Calculated properties

compound; symmetry; system; theory; result
scandium orthoaluminate (ScAlO3); C2/m, #12; cell parameters taken from GaAlO3; LDA; "mean nearest-neighbour (NN) spacing 1.869 Å; average Sc-site bond length (4 nearest neighbors) 1.926 Å"
ordered Cd0.5Hg0.5S; P-4m2, #115; cell parameters taken from CdHgSe2; GGA-PBEsol; "mean nearest-neighbour (NN) spacing 2.644 Å; average S-site bond length (4 nearest neighbors) 2.649 Å"
FeSSeZn; Cm, #8; +2.4% (001) biaxial strain, out-of-plane dimension fixed; GGA-PBE; "mean nearest-neighbour (NN) spacing 2.391 Å; minimum distance from S to its nearest neighbors 2.350 Å; first-shell S bond distance (max.) 2.398 Å"
RuIrSi4; P4/mmm; on the lattice of RuCoSi4; GGA-PBEsol; "mean nearest-neighbour (NN) spacing 2.361 Å; average Ir-site bond length (8 nearest neighbors) 2.383 Å"
RuCo2TiSi8; Pmmm; on the lattice of RuCo2NiSi8; r²SCAN; "mean nearest-neighbour (NN) spacing 2.279 Å; average Ti-site bond length (8 nearest neighbors) 2.479 Å"
barium strontium niobium oxide Ba3SrNb2O9; P63/mmc, #194; +1.5% uniaxial deformation along [1-100], cell otherwise fixed; GGA-PBEsol; "mean nearest-neighbour (NN) spacing 2.156 Å; minimum distance from O to its nearest neighbors 1.877 Å; first-shell O bond distance (max.) 2.164 Å"
TiNiGe; Pnma; +2.4% biaxial strain in the (010) plane, other dimensions held; GGA-PBEsol; "mean nearest-neighbour (NN) spacing 2.458 Å; minimum distance from Ni to its nearest neighbors 2.374 Å; first-shell Ni bond distance (max.) 3.047 Å"
OTaTe; Cmmm, #65; cell parameters taken from TaOSe; r²SCAN; "mean nearest-neighbour (NN) spacing 2.224 Å; average Te-site bond length (3 nearest neighbors) 2.563 Å"